{"formula": "tetragonal Hg2SeTe", "sg": "P-4m2", "case": "uniaxially strained by -4.5% along [001]", "xc": "DFT (PBE)", "cell volume per atom [Å³ per atom]": 33.4}
{"formula": "orthorhombic Al2SbAs", "sg": "Pmn21", "xc": "DFT (PBE)", "formation energy per atom [eV per atom]": -0.32}